Computed values

According to r2SCAN, AlGaTh (No. 187) has an imaginary part of the dielectric constant due to interband transitions at 3 eV of 18 and an imaginary part of the dielectric constant due to interband transitions at 5 eV of 8.9. According to r2SCAN, Sr2AuIn7 (P4mm) has a bulk modulus B_0 of 48 GPa. According to r2SCAN, Cs2AgSc3F12 (R-3m) has an E_form of -3.7 eV per atom. According to r2SCAN, Ni2PdGe4 (R-3m) has a partial DOS of Ni 3d states at E_F per eV and Ni atom of 0.29, a partial DOS of Pd 4d states at E_F per eV and Pd atom of 0.20, a partial DOS of Ge 4s states at E_F per eV and Ge atom of 0.047 and a partial DOS of Ge 4p states at E_F per eV and Ge atom of 0.25. According to r2SCAN+rVV10, Sr2Sb (No. 139) has a distance between the nearest strontium and antimony atoms of 3.32 Å. At the r2SCAN level, InZrMg (No. 194) shows an E_form of -0.3 eV per atom. According to r2SCAN+rVV10 shifted to the HSE06 gap, Tl3PmBi2S6 (C2/m) (remark: 4f levels left out) has a theoretical absorption onset relative to the band gap of 0.57 eV, a lowest photon energy with direct absorption coefficient α_dir ≥ 10 μm⁻¹ of 2.49 eV, a direct-transition absorption coefficient α(589 nm) of 0.82 per μm and a theoretical maximum power conversion efficiency of a 0.5 μm thick solar cell from direct absorption of 14.6 %. According to r2SCAN+rVV10, PaHg2K3Se6 (No. 12) has a distance between the nearest mercury and selenium atoms of 2.52 Å, a distance between the nearest protactinium and selenium atoms of 2.65 Å and a distance between the nearest potassium and selenium atoms of 3.17 Å.